{"formula": "Al3Ni2", "sg": "P-3m1", "case": "Mn impurity, chemical potentials bounded by the elemental phases or spontaneous vacancy formation, competing compounds not considered", "xc": "RPBE on r2SCAN geometries", "remark": "the same calculation in r2SCAN missed its lab check; this route is in doubt", "equilibrium activation energy of diffusion by Ni vacancies, from its most stable site (Ni-rich) [eV]": 5.49, "equilibrium activation energy of diffusion by Al vacancies, from its most stable site (Ni-rich) [eV]": 2.40, "equilibrium activation energy of diffusion by Ni vacancies, from its most stable site (Al-rich) [eV]": 2.58, "equilibrium activation energy of diffusion by Al vacancies, from its most stable site (Al-rich) [eV]": 4.45}